| Crystal | Theory | Remark | n-type Schottky barrier height [eV] | p-type Schottky barrier height [eV] | experiment |
|---|---|---|---|---|---|
| ML arsenene/Sn(100) interface | r2SCAN+rVV10 with HSE06 band edges | this method failed a lab check: a barrier's change between two contacts, against spectra | 0.694 | 1.41 | - |
| Pt(111) (Fm-3m) on MgI2(0001) (P-3m1) | r2SCAN+rVV10 with HSE06 band edges | this method failed a lab check: a barrier's change between two metals on one substrate | 1.98 | 2.15 | - |
| Hf3Al3C5(0001) (P63/mmc) on ZnTe(110) (F-43m) | r2SCAN+rVV10 with HSE06 band edges | this method failed a lab check: a barrier's change between two metals on one substrate | 1.22 | 0.814 | - |
| Eu/InAs(110) | r2SCAN with HSE06 band edges | this method failed a lab check: a barrier's change between two contacts on one III–V crystal; this method failed a lab check: a barrier's change between two nitrides or other such compounds on Si or Ge | -0.447 | 0.696 | - |
| Pd3Sn(100) (Pm-3m) on CaS(100) (Fm-3m), coincidence cell 2 | r2SCAN+rVV10 with HSE06 band edges | this method failed a lab check: a barrier's change between two metals on one substrate | 1.25 | 2.15 | - |
| NiSi/CdSe(0001) | r2SCAN with HSE06 band edges | this method failed a lab check: a barrier's change between two contacts on one III–V crystal; this method failed a lab check: a barrier's change between two nitrides or other such compounds on Si or Ge | -0.200 | 1.62 | - |
| I4/mmm In(101) on P-43m Cu3TaSe4(110) | r2SCAN+rVV10 with HSE06 band edges | this method failed a lab check: a barrier's change between two metals on one substrate | 0.911 | 1.48 | - |
| TaN(11-20) (P-62m) on KZnF3(100) (Pm-3m) | r2SCAN+rVV10 with HSE06 band edges | this method failed a lab check: a barrier's change between two metals on one substrate | 3.40 | 2.97 | - |
| HfSi/Si(111) | r2SCAN with HSE06 band edges | - | 0.187 | 0.932 | HfSi on Si: Schottky barrier for electrons = 0.53 eV |
| monolayer HfSe2 on Ti(10-11) | r2SCAN+rVV10 with HSE06 band edges | the sheet didn't stay whole; this method failed a lab check: a barrier's change between two contacts, against spectra | 0.467 | 0.669 | - |
| YMg(100) (Pm-3m) on SrS(100) (Fm-3m) | r2SCAN+rVV10 with HSE06 band edges | this method failed a lab check: a barrier's change between two metals on one substrate | 0.225 | 3.19 | - |
| Pd(110) (Fm-3m) on ZnS(110) (F-43m) | r2SCAN+rVV10 with HSE06 band edges | this method failed a lab check: a barrier's change between two metals on one substrate | 1.59 | 1.82 | Pd on ZnS: Schottky barrier for electrons = 1.87 eV (300 K) |